Computed values

| Crystal | Space group | Theory | Result | lab value |
|---|---|---|---|---|
| epsilon-tantalum nitride | P6̄2m | LDA | DOS within ~0.2 eV of EF 0.095 states/eV per atom; Voigt–Reuss–Hill shear modulus 202.7 GPa; VRH-averaged elastic modulus E 508.8 GPa; elastic modulus C11 580.0 GPa; elastic modulus C12 235.2 GPa; elastic modulus C13 189.1 GPa | Young's modulus 575.65 GPa (ε, 293 K) |
| orthorhombic VSi | Cmmm | PBE | DOS within ~0.2 eV of EF 0.715 states/eV per atom; mean Fermi velocity ⟨vF⟩ 4.474 10⁵ m/s | - |